Task: estimate the DFT-HSE06 result for Ag4Hg2Si2Te5Se3 [P1, triclinic] (remark: doubtful: it includes the strain energy of another functional's geometry).
Answer: energy of mixing ΔE_mix (reference states: Ag2HgSiTe4 and Ag2HgSiSe4, both in space group Pmn21) 7.909 meV atom⁻¹